Calculated properties

According to ωB97M-V without VV10//ωB97X-D3(BJ), gaseous GaCl3(PH3) (name: trichloro(phosphine)gallium) has a permanent dipole moment of 5.84 D.
According to r²SCAN molecular dynamics, one impact of a neutral 25 eV Ne atom on GaN(0001), with three Cl for every four top Ga atoms (incident along the normal, on a line that passes 1.42 Å from Cl 1.8 Å above the top and 0.16 Å from Ga 0.1 Å below the top, slab at 0 K, depths below the host's highest atom, negative above it) (remark: one trajectory, not a mean) has a distance from the impinging particle to its closest neighbor after 0.8 fs of simulation time of 3.21 Å, a distance from the impinging particle to its closest neighbor after 5 fs of simulation time of 2.65 Å, a distance from the impinging particle to its closest neighbor after 9.3 fs of simulation time of 2.13 Å, a distance from the impinging particle to its closest neighbor after 13.7 fs of simulation time of 1.76 Å, a distance from the impinging particle to its closest neighbor after 18.5 fs of simulation time of 1.74 Å and a distance from the impinging particle to its closest neighbor after 23.5 fs of simulation time of 1.76 Å.
According to ωB97M-V with measured sublimation enthalpies, the reaction Ir(EtCp)(cod)(g) + 15 (CH3)2NNH2(g) → Ir(s) + 15 CH3NCH2(g) + 15 HCN(g) + 51/2 H2(g) (cod: 1,5-cyclooctadiene) (remark: this method missed its lab check) has a ΔH_r at 298 K of 21.63 eV.
At the ωB97M-V/SMD//B3LYP-D4 with no outer waters level, [Fe(OH)2(H2O)3] (solvent: water) (distorted trigonal bipyramidal, quintet) shows a HOMO energy level (E_HOMO) of -8.006 eV, a lowest unoccupied MO energy (orbital may be spatially diffuse) of 0.570 eV, a ΔG_solv (implicit solvent) of -196.0 kJ mol⁻¹ and a total dipole moment of 7.54 D.
At the GGA-PBEsol level, the Σ57 (871)[-111] symmetric tilt grain boundary in fcc Al (remark: not checked against measurements; the work of separation may be too high; may not be converged; may depend on the cell's size) shows a work of separation of 1.97 J m-2.
At the GGA-PBEsol level, the close-packed B-type step (triangular microfacet) on the N-terminated (111) surface of cubic TiN (Fm-3m) (unreconstructed, one layer high, from the vicinal (332) surface with terraces 13.8 Å wide, lowest-energy edge termination in PBEsol at midway chemical potentials, whose least coordinated atom is N with 3 neighbours, with 0.67 fewer N atoms per period than the crystal and its terraces would have) (remark: such dipoles came out smaller than the few measured ones) shows a step dipole per period along the edge (positive values lower the work function) of 1.575 D.
According to GGA-PBEsol, wurtzite GaN with Mg on 25% of the cation sites and Zr on 25% of the cation sites (stress-free, one quasi-random Ga24Mg12Zr12N48 cell, single domain) (remark: not checked against measurements) has an e33 piezoelectric coefficient of 2.78 C/m2, an e31 piezoelectric coefficient of -0.52 C/m2, an e15 piezoelectric coefficient of -0.27 C/m2 and a thin-film piezoelectric stress constant e31,f (clamped) of -2.49 C/m2.
According to r²SCAN, the N_O defect in melt-quenched amorphous InGaZnO4 (quench rate: 270 K/ps) (at an O site originally bonded to Ga at 1.87 Å, Zn at 2.03 Å, Zn at 2.05 Å, In at 2.26 Å) (remark: a learned potential made the glass; not checked against measurements, and a related check on crystals missed; a single hole may be bound too weakly; one site in one model) has a (+/0) level's depth below the conduction band minimum of 0.62 eV, a (0/-) level's depth below the conduction band minimum of 1.17 eV, a (+/0) level relative to the valence band maximum of 0.79 eV and a (0/-) level relative to the valence band maximum of 0.24 eV.